pristine AlN(10$\bar{1}$0), Cl atom (bonded to Al of the surface) of reacted BCl3 (split into BCl2 (on Al and N) and Cl (on Al)), adsorption density 1.08 nm⁻² by r²SCAN+rVV10 (remark: other products may be lower) → bond length between adsorbate Cl and surface Al 2.16 Å, z coordinate relative to the highest non-hydrogen atom of the slab without adsorbate 2.2 Å
chlorinated α-Al2O3(0001), with 5.1 terminal Cl and 5.1 bridging OH per nm², surface Cl atom (bonded to Al; level with the surface's top heavy atom; one of 7 alike) by r²SCAN+rVV10 → bond distance R(Cl–Al) 2.09 Å
bare NiAl(110), Cl atom (bonded to Al, and to Al of the surface; one of 2 alike) of intact adsorbed AlCl3, coverage 1.08 per nm² by r²SCAN+rVV10 → bond distance R(Cl–Al) 2.25 Å, bond length between adsorbate Cl and surface Al 2.46 Å, z coordinate relative to the highest non-hydrogen atom of the slab without adsorbate 2.6 Å
clean Ru(0001), Cl atom (in AlCl2; bonded to Al, and to Ru of the surface) of reacted AlCl3 (split into AlCl2 (on Ru) and Cl (on Ru)), adsorption density 0.99 nm⁻² by r²SCAN+rVV10 (remark: other products may be lower) → bond distance R(Cl–Al) 2.26 Å, bond length between adsorbate Cl and surface Ru 2.49 Å, z coordinate relative to the highest non-hydrogen atom of the slab without adsorbate 2.5 Å